Relaxed structures from a DFT study of these cases:
- tetrakis(ethylmethylamido)hafnium adsorbed on β-Si3N4(0001) with 6.0 Cl and 6.0 NH per nm²
- the reaction Cl* + Hf(NEtMe)4 → NEtMe* + HfCl(NEtMe)3 (Hf(NEtMe)4 = tetrakis(ethylmethylamido)hafnium) on β-Si3N4(0001) with 6.0 Cl and 6.0 NH per nm²

They can include metastable forms and reference structures, such as a clean host or a free molecule. Learned potentials proposed many of the starting structures, and made any amorphous part.

A slab (Cl9H27N60Si45), relaxed in r2SCAN+rVV10 with the first 60 atoms held:
141
Lattice="13.1581 0 0 -6.5791 11.3953 0 0 0 32.5" pbc="T T F"
H 10.907 0.976 6
H 6.859 1.361 6
H 1.971 1.461 6
H 4.328 4.775 6
H 0.28 5.159 6
H 8.55 5.26 6
H -2.251 8.573 6
H 6.859 8.958 6
H 1.971 9.058 6
H 4.546 1.866 6.36
H -0.657 2.727 6.36
H 9.269 3.005 6.359
H -2.033 5.664 6.36
H 5.922 6.525 6.36
H 2.689 6.803 6.359
H 4.546 9.463 6.36
H -0.657 10.323 6.36
H -3.89 10.602 6.359
N 8.772 0 7.197
Si 10.487 0.212 7.197
Si 7.731 1.379 7.197
Si 1.52 2.207 7.197
N -0.203 2.392 7.197
N 4.609 2.426 7.197
N 8.752 2.779 7.197
N 2.193 3.798 7.197
Si 3.908 4.011 7.197
Si 1.152 5.177 7.197
Si 8.099 6.006 7.197
N -1.97 6.225 7.197
N 6.376 6.191 7.197
N 2.173 6.577 7.197
N -4.386 7.597 7.197
Si -2.672 7.809 7.197
Si 7.731 8.975 7.197
Si 1.52 9.804 7.197
N -0.203 9.989 7.197
N 4.609 10.023 7.197
N -4.406 10.375 7.197
N 4.386 0 8.649
N 10.985 1.02 8.649
N 1.97 1.372 8.649
N 6.783 1.406 8.649
Si 5.059 1.591 8.649
Si -1.152 2.42 8.649
Si 9.251 3.586 8.649
N -2.193 3.799 8.649
N 4.406 4.818 8.649
N 0.203 5.205 8.649
N 8.549 5.171 8.649
Si -1.52 5.389 8.649
Si 5.427 6.218 8.649
Si 2.672 7.384 8.649
N 4.386 7.597 8.649
N -2.173 8.617 8.649
N 1.97 8.969 8.649
N 6.782 9.003 8.649
Si 5.059 9.188 8.649
Si -1.152 10.017 8.649
Si -3.908 11.183 8.649
N 8.772 0 10.105
Si 10.489 0.206 10.098
Si 7.736 1.384 10.098
Si 1.513 2.209 10.098
N -0.214 2.389 10.097
N 4.618 2.419 10.097
N 8.755 2.79 10.097
N 2.193 3.798 10.105
Si 3.909 4.004 10.098
Si 1.157 5.182 10.098
Si 8.092 6.007 10.098
N -1.962 6.217 10.098
N 6.365 6.187 10.097
N 2.176 6.588 10.097
N -4.386 7.597 10.105
Si -2.67 7.802 10.098
Si 7.736 8.981 10.098
Si 1.513 9.806 10.098
N -0.214 9.986 10.097
N 4.617 10.015 10.098
N -4.403 10.386 10.097
N 10.968 1.026 11.55
N 8.563 5.182 11.55
N -2.19 8.623 11.55
N 1.984 8.98 11.55
N 6.786 8.986 11.55
N 4.386 0 11.649
N 1.984 1.384 11.55
N 6.786 1.389 11.55
Si 5.069 1.588 11.557
Si -1.16 2.413 11.557
Si 9.249 3.596 11.557
N -2.193 3.798 11.649
N 4.389 4.825 11.55
N 0.207 5.187 11.55
Si -1.51 5.386 11.557
Si 5.42 6.211 11.557
Si 2.67 7.395 11.557
N 4.386 7.597 11.649
Si 5.069 9.185 11.557
Si -1.16 10.01 11.557
Si -3.909 11.193 11.557
N -0.141 2.391 12.922
N 4.579 2.481 12.922
N 8.72 2.725 12.922
N 6.438 6.189 12.922
N -2 6.279 12.922
N 2.141 6.523 12.922
N -0.141 9.988 12.922
N 4.579 10.078 12.922
N -4.438 10.322 12.922
Si 10.465 0.221 12.992
Si 7.735 1.355 12.992
Si 1.538 2.222 12.992
Si 3.886 4.019 12.992
Si 1.156 5.154 12.992
Si 8.117 6.02 12.992
Si -2.693 7.818 12.992
Si 7.735 8.952 12.992
Si 1.538 9.819 12.992
N 8.772 0 13.06
N 2.193 3.798 13.06
N -4.386 7.597 13.06
H 4.58 1.954 13.786
H -0.598 2.656 13.785
H 9.177 2.989 13.786
H -1.997 5.752 13.786
H 5.982 6.456 13.785
H 2.598 6.787 13.785
H 4.579 9.55 13.785
H -0.597 10.253 13.785
H -3.981 10.586 13.786
Cl 10.965 1.1 14.796
Cl 2.049 1.349 14.796
Cl 6.723 1.35 14.796
Cl 4.387 4.899 14.796
Cl 0.144 5.148 14.796
Cl 8.628 5.147 14.796
Cl -2.192 8.697 14.796
Cl 2.05 8.946 14.796
Cl 6.723 8.946 14.796

A slab (C3Cl8H35N61Si45), relaxed in r2SCAN+rVV10 with the first 60 atoms held:
152
Lattice="13.1581 0 0 -6.5791 11.3953 0 0 0 32.5" pbc="T T F"
H 10.907 0.976 6
H 6.859 1.361 6
H 1.971 1.461 6
H 4.328 4.775 6
H 0.28 5.159 6
H 8.55 5.26 6
H -2.251 8.573 6
H 6.859 8.958 6
H 1.971 9.058 6
H 4.546 1.866 6.36
H -0.657 2.727 6.36
H 9.269 3.005 6.359
H -2.033 5.664 6.36
H 5.922 6.525 6.36
H 2.689 6.803 6.359
H 4.546 9.463 6.36
H -0.657 10.323 6.36
H -3.89 10.602 6.359
N 8.772 0 7.197
Si 10.487 0.212 7.197
Si 7.731 1.379 7.197
Si 1.52 2.207 7.197
N -0.203 2.392 7.197
N 4.609 2.426 7.197
N 8.752 2.779 7.197
N 2.193 3.798 7.197
Si 3.908 4.011 7.197
Si 1.152 5.177 7.197
Si 8.099 6.006 7.197
N -1.97 6.225 7.197
N 6.376 6.191 7.197
N 2.173 6.577 7.197
N -4.386 7.597 7.197
Si -2.672 7.809 7.197
Si 7.731 8.975 7.197
Si 1.52 9.804 7.197
N -0.203 9.989 7.197
N 4.609 10.023 7.197
N -4.406 10.375 7.197
N 4.386 0 8.649
N 10.985 1.02 8.649
N 1.97 1.372 8.649
N 6.783 1.406 8.649
Si 5.059 1.591 8.649
Si -1.152 2.42 8.649
Si 9.251 3.586 8.649
N -2.193 3.799 8.649
N 4.406 4.818 8.649
N 0.203 5.205 8.649
N 8.549 5.171 8.649
Si -1.52 5.389 8.649
Si 5.427 6.218 8.649
Si 2.672 7.384 8.649
N 4.386 7.597 8.649
N -2.173 8.617 8.649
N 1.97 8.969 8.649
N 6.782 9.003 8.649
Si 5.059 9.188 8.649
Si -1.152 10.017 8.649
Si -3.908 11.183 8.649
N 8.773 0.002 10.104
Si 10.49 0.204 10.097
Si 7.739 1.388 10.096
Si 1.511 2.207 10.097
N -0.216 2.389 10.099
N 4.621 2.42 10.1
N 8.753 2.795 10.104
N 2.193 3.795 10.101
Si 3.909 4.005 10.095
Si 1.157 5.178 10.094
Si 8.092 6 10.117
N -1.964 6.218 10.094
N 6.364 6.183 10.097
N 2.175 6.584 10.094
N 8.772 7.593 10.108
Si -2.674 7.803 10.093
Si 7.737 8.976 10.098
Si 1.516 9.808 10.094
N -0.211 9.989 10.093
N 4.622 10.015 10.1
N -4.402 10.385 10.097
N 10.967 1.026 11.549
N 1.983 1.379 11.549
N 6.788 1.387 11.549
N 4.381 4.83 11.546
N 0.199 5.173 11.54
Si -1.516 5.385 11.549
N -2.194 8.635 11.537
N 1.996 8.978 11.539
Si -1.156 10.015 11.55
Si 5.072 1.596 11.564
Si -1.167 2.417 11.556
Si 9.23 3.61 11.573
N 8.553 5.19 11.577
Si 5.428 6.209 11.561
Si 2.674 7.389 11.55
N 6.791 8.973 11.552
Si 5.075 9.178 11.558
Si -3.908 11.188 11.557
N 4.389 0.007 11.659
N 10.954 3.799 11.659
N 4.388 7.593 11.651
N -0.15 2.381 12.924
N 4.599 2.506 12.934
N 8.702 2.723 12.942
N 6.435 6.178 12.928
N -1.969 6.299 12.911
N 2.122 6.524 12.911
N -0.126 9.974 12.902
N 4.592 10.076 12.923
N -4.439 10.312 12.919
Si 10.475 0.215 12.988
Si 7.737 1.332 12.987
Si 1.527 2.214 12.986
N 2.179 3.79 13.044
Si 3.867 4.03 12.982
Si 1.146 5.148 12.979
Si -2.688 7.828 12.976
Si 7.747 8.93 12.992
Si 1.55 9.808 12.98
Si 8.122 5.99 13.089
N -4.368 7.583 13.092
N 2.206 11.385 13.052
H 4.55 1.961 13.785
H -0.604 2.649 13.787
H 9.194 2.98 13.789
H -1.903 5.776 13.773
H 5.965 6.466 13.778
H 2.578 6.783 13.776
H 4.592 9.548 13.787
H -0.575 10.26 13.762
H -3.968 10.565 13.778
H 6.857 3.912 14.419
N 8.449 5.268 14.604
Cl 10.959 1.099 14.801
Cl 6.666 1.178 14.765
Cl 2.054 1.347 14.791
Cl 4.269 4.963 14.791
Cl 0.145 5.134 14.797
Cl -2.163 8.775 14.759
Cl 2.059 8.939 14.789
Cl 6.72 8.947 14.796
C 7.528 4.302 15.177
H -3.05 6.42 15.15
H 8.075 3.461 15.619
C 9.452 5.676 15.583
H 10.075 4.804 15.841
H 6.915 4.746 15.966
H 8.225 7.121 16.619
C 8.885 6.285 16.86
H 8.331 5.563 17.46
H -3.452 6.662 17.473

A molecule (C9ClH24HfN3), relaxed in r2SCAN+rVV10:
38
C9ClH24HfN3
Cl -2.21 -1.034 -1.579
Hf -0.464 -0.248 -0.13
C -1.438 2.568 -1.269
C -1.174 2.736 0.217
N -0.755 1.5 0.858
C -0.545 1.696 2.281
H -2.263 1.876 -1.453
H -0.552 2.193 -1.793
H -1.7 3.525 -1.721
H -0.401 3.506 0.37
H -2.083 3.119 0.707
H 0.216 2.468 2.467
H -0.207 0.774 2.753
H -1.467 2.023 2.783
C -2.25 -1.606 2.081
C -0.83 -2.112 2.272
N 0.092 -1.598 1.272
C 1.419 -2.156 1.451
H -2.668 -1.947 1.131
H -2.296 -0.512 2.107
H -2.897 -1.971 2.879
H -0.471 -1.835 3.278
H -0.831 -3.213 2.245
H 2.109 -1.754 0.709
H 1.411 -3.252 1.358
H 1.82 -1.919 2.447
C 1.325 -0.942 -3.536
C 1.502 -1.151 -2.037
N 1.191 0.02 -1.224
C 2.111 1.122 -1.382
H 0.3 -0.637 -3.755
H 1.533 -1.866 -4.078
H 2.004 -0.176 -3.914
H 2.529 -1.488 -1.821
H 0.847 -1.979 -1.721
H 2.085 1.555 -2.39
H 3.146 0.805 -1.189
H 1.865 1.913 -0.673

A slab (C3Cl8H35N61Si45), relaxed in r2SCAN+rVV10 with the first 60 atoms held:
152
Lattice="13.1581 0 0 -6.5791 11.3953 0 0 0 32.5" pbc="T T F"
H 10.907 0.976 6
H 6.859 1.361 6
H 1.971 1.461 6
H 4.328 4.775 6
H 0.28 5.159 6
H 8.55 5.26 6
H -2.251 8.573 6
H 6.859 8.958 6
H 1.971 9.058 6
H 4.546 1.866 6.36
H -0.657 2.727 6.36
H 9.268 3.005 6.359
H -2.033 5.664 6.36
H 5.922 6.525 6.36
H 2.69 6.803 6.359
H 4.546 9.463 6.36
H -0.657 10.323 6.36
H -3.89 10.602 6.359
N 8.772 0 7.197
Si 10.487 0.212 7.197
Si 7.731 1.378 7.197
Si 1.52 2.207 7.197
N -0.203 2.392 7.197
N 4.609 2.426 7.197
N 8.752 2.779 7.197
N 2.193 3.798 7.197
Si 3.908 4.011 7.197
Si 1.152 5.177 7.197
Si 8.099 6.006 7.197
N -1.97 6.225 7.197
N 6.376 6.19 7.197
N 2.173 6.577 7.197
N -4.386 7.597 7.197
Si -2.672 7.809 7.197
Si 7.731 8.975 7.197
Si 1.52 9.804 7.197
N -0.203 9.989 7.197
N 4.609 10.023 7.197
N -4.406 10.375 7.197
N 4.386 0 8.649
N 10.985 1.02 8.649
N 1.97 1.372 8.649
N 6.782 1.406 8.649
Si 5.059 1.591 8.649
Si -1.152 2.42 8.649
Si 9.251 3.586 8.649
N -2.193 3.798 8.649
N 4.406 4.818 8.649
N 0.203 5.205 8.649
N 8.549 5.171 8.649
Si -1.52 5.39 8.649
Si 5.427 6.218 8.649
Si 2.672 7.384 8.649
N 4.386 7.597 8.649
N -2.173 8.617 8.649
N 1.97 8.969 8.649
N 6.782 9.003 8.649
Si 5.059 9.188 8.649
Si -1.152 10.017 8.649
Si -3.908 11.183 8.649
N 8.773 0.002 10.103
Si 10.49 0.204 10.098
Si 7.738 1.388 10.096
Si 1.511 2.207 10.098
N -0.216 2.39 10.1
N 4.62 2.42 10.1
N 8.753 2.795 10.105
N 2.193 3.795 10.102
Si 3.909 4.005 10.096
Si 1.157 5.178 10.094
Si 8.092 6 10.117
N -1.965 6.218 10.094
N 6.364 6.184 10.098
N 2.176 6.583 10.094
N 8.772 7.594 10.108
Si -2.674 7.803 10.093
Si 7.737 8.976 10.098
Si 1.515 9.808 10.095
N -0.211 9.99 10.093
N 4.621 10.015 10.1
N -4.402 10.385 10.097
N 10.967 1.026 11.55
N 1.983 1.379 11.549
N 6.788 1.387 11.55
N 4.381 4.83 11.547
N 0.199 5.173 11.54
Si -1.516 5.385 11.548
N -2.194 8.634 11.537
N 1.996 8.977 11.539
Si 5.072 1.596 11.564
Si -1.168 2.417 11.557
Si 9.23 3.61 11.574
N 8.552 5.19 11.578
Si 5.428 6.209 11.562
Si 2.673 7.389 11.551
N 6.791 8.974 11.553
Si 5.075 9.179 11.558
Si -1.156 10.014 11.55
Si -3.908 11.188 11.558
N 4.388 0.007 11.66
N 10.954 3.799 11.66
N 4.388 7.593 11.652
N -0.151 2.381 12.924
N 4.599 2.506 12.934
N 8.7 2.724 12.943
N 6.435 6.178 12.93
N -1.97 6.299 12.91
N 2.122 6.523 12.911
N -0.127 9.973 12.903
N 4.591 10.077 12.923
N -4.439 10.313 12.919
Si 10.474 0.216 12.988
Si 7.736 1.332 12.988
Si 1.527 2.214 12.987
N 2.178 3.79 13.043
Si 3.866 4.03 12.983
Si 1.146 5.148 12.979
Si -2.688 7.828 12.977
Si 7.746 8.931 12.992
Si 1.55 9.808 12.98
Si 8.123 5.99 13.089
N -4.368 7.584 13.092
N 2.205 11.385 13.052
H 4.549 1.96 13.785
H -0.605 2.649 13.788
H 9.183 2.99 13.792
H -1.908 5.773 13.771
H 5.964 6.465 13.779
H 2.579 6.783 13.776
H 4.588 9.548 13.786
H -0.576 10.258 13.763
H -3.967 10.564 13.778
H 6.858 3.912 14.42
N 8.455 5.265 14.602
Cl 10.957 1.1 14.801
Cl 6.666 1.179 14.766
Cl 2.054 1.347 14.791
Cl 4.267 4.962 14.791
Cl 0.143 5.134 14.796
Cl -2.165 8.773 14.761
Cl 2.06 8.939 14.789
Cl 6.718 8.949 14.795
H -3.028 6.399 15.145
C 7.524 4.308 15.178
H 8.066 3.47 15.633
C 9.451 5.679 15.586
H 10.055 4.802 15.873
H 6.906 4.762 15.958
H 8.25 7.181 16.568
C 8.879 6.331 16.839
H 8.291 5.638 17.44
H -3.46 6.696 17.461

A slab (C12Cl9H59HfN64Si45), relaxed in r2SCAN+rVV10 with the first 60 atoms held:
190
Lattice="13.1581 0 0 -6.5791 11.3953 0 0 0 32.5" pbc="T T F"
H 10.907 0.976 6
H 6.859 1.361 6
H 1.971 1.461 6
H 4.328 4.775 6
H 0.28 5.159 6
H 8.55 5.26 6
H -2.251 8.573 6
H 6.859 8.958 6
H 1.971 9.058 6
H 4.546 1.866 6.36
H -0.657 2.727 6.36
H 9.269 3.005 6.359
H -2.033 5.664 6.36
H 5.922 6.525 6.36
H 2.689 6.803 6.359
H 4.546 9.463 6.36
H -0.657 10.323 6.36
H -3.89 10.602 6.359
N 8.772 0 7.197
Si 10.487 0.212 7.197
Si 7.731 1.379 7.197
Si 1.52 2.207 7.197
N -0.203 2.392 7.197
N 4.609 2.426 7.197
N 8.752 2.779 7.197
N 2.193 3.798 7.197
Si 3.908 4.011 7.197
Si 1.152 5.177 7.197
Si 8.099 6.006 7.197
N -1.97 6.225 7.197
N 6.376 6.191 7.197
N 2.173 6.577 7.197
N -4.386 7.597 7.197
Si -2.672 7.809 7.197
Si 7.731 8.975 7.197
Si 1.52 9.804 7.197
N -0.203 9.989 7.197
N 4.609 10.023 7.197
N -4.406 10.375 7.197
N 4.386 0 8.649
N 10.985 1.02 8.649
N 1.97 1.372 8.649
N 6.783 1.406 8.649
Si 5.059 1.591 8.649
Si -1.152 2.42 8.649
Si 9.251 3.586 8.649
N -2.193 3.799 8.649
N 4.406 4.818 8.649
N 0.203 5.205 8.649
N 8.549 5.171 8.649
Si -1.52 5.389 8.649
Si 5.427 6.218 8.649
Si 2.672 7.384 8.649
N 4.386 7.597 8.649
N -2.173 8.617 8.649
N 1.97 8.969 8.649
N 6.782 9.003 8.649
Si 5.059 9.188 8.649
Si -1.152 10.017 8.649
Si -3.908 11.183 8.649
N 8.772 0.001 10.105
Si 10.489 0.205 10.098
Si 7.736 1.385 10.099
Si 1.512 2.209 10.098
N -0.215 2.389 10.098
N 4.618 2.418 10.098
N 8.755 2.79 10.099
N 2.192 3.798 10.104
Si 3.909 4.003 10.097
Si 1.156 5.182 10.097
Si 8.092 6.007 10.099
N -1.962 6.217 10.097
N 6.365 6.185 10.098
N 2.175 6.588 10.096
N -4.386 7.597 10.104
Si -2.67 7.802 10.097
Si 7.737 8.981 10.098
Si 1.513 9.806 10.098
N -0.214 9.987 10.097
N 4.617 10.014 10.096
N -4.403 10.387 10.098
N 4.387 4.823 11.548
N 0.205 5.19 11.549
N -2.189 8.624 11.548
N 1.983 8.98 11.549
N 6.786 8.985 11.549
N 4.386 0.003 11.649
N 10.97 1.023 11.551
N 1.98 1.384 11.552
N 6.787 1.392 11.553
Si 5.07 1.591 11.56
Si -1.162 2.413 11.558
Si 9.248 3.597 11.559
N -2.194 3.799 11.647
N 8.562 5.182 11.552
Si -1.511 5.386 11.557
Si 5.42 6.208 11.558
Si 2.671 7.395 11.554
N 4.387 7.593 11.643
Si 5.07 9.179 11.553
Si -1.16 10.012 11.557
Si -3.909 11.195 11.558
N -0.147 2.394 12.925
N 4.578 2.485 12.925
N 8.725 2.726 12.927
N 6.438 6.187 12.925
N -2.004 6.279 12.921
N 2.143 6.525 12.918
N -0.14 9.992 12.92
N 4.574 10.065 12.917
N -4.437 10.324 12.922
Si 10.469 0.211 12.991
Si 7.739 1.356 12.995
Si 1.531 2.223 12.994
Si 3.878 4.021 12.989
Si 1.154 5.159 12.99
Si 8.118 6.021 12.995
Si -2.695 7.819 12.989
Si 7.735 8.955 12.992
Si 1.539 9.818 12.992
N 8.774 -0.001 13.06
N 2.186 3.799 13.057
N -4.387 7.599 13.06
H 4.571 1.956 13.788
H -0.604 2.661 13.789
H 9.183 2.99 13.791
H -2.016 5.748 13.783
H 5.98 6.449 13.789
H 2.601 6.786 13.782
H 4.581 9.541 13.782
H -0.595 10.261 13.783
H -3.983 10.589 13.786
Cl 10.988 1.059 14.797
Cl 2.042 1.353 14.8
Cl 6.73 1.353 14.801
Cl 4.357 4.919 14.787
Cl 0.143 5.171 14.792
Cl 8.632 5.155 14.802
Cl -2.189 8.708 14.786
Cl 2.045 8.944 14.797
Cl 6.729 8.955 14.799
H 10.91 3.443 16.188
H 6.518 4.045 16.425
H 6.206 6.511 16.594
H 0.094 3.318 17.047
H -3.255 6.787 17.002
H 9.215 1.774 17.187
C -2.023 3.757 17.223
H -1.821 4.833 17.172
C 6.544 4.07 17.522
H -1.666 7.236 17.618
H -0.852 1.963 17.651
C -0.75 3.049 17.686
C 6.311 6.436 17.691
H 7.108 3.19 17.847
C -2.743 7.297 17.829
H 7.809 7.997 17.787
H -3.032 8.358 17.769
H 5.509 3.946 17.878
N 7.134 5.297 18.031
H 6.151 8.563 18.005
N 9.981 3.55 18.077
H 5.289 6.27 18.075
C 9.558 2.165 18.159
C 6.843 7.75 18.231
H 10.352 1.498 18.519
H -0.511 3.335 18.713
H 8.729 2.063 18.866
Hf 8.909 5.032 19.007
N -3.118 6.713 19.1
H 6.972 7.705 19.316
H -0.605 7.892 19.572
C -2.63 7.453 20.25
H -2.962 8.502 20.182
H 5.877 3.991 20.288
C -1.113 7.419 20.414
H -0.76 6.388 20.485
H 10.641 4.23 20.872
N 8.538 4.424 20.911
H 6.078 5.64 20.877
H -3.099 7.035 21.146
C 6.083 4.59 21.177
H -0.814 7.95 21.32
C 9.794 4.069 21.553
C 7.414 4.209 21.796
H 9.821 3.012 21.854
H 5.275 4.432 21.892
H 7.383 3.152 22.111
H 9.981 4.677 22.451
H 7.563 4.788 22.723
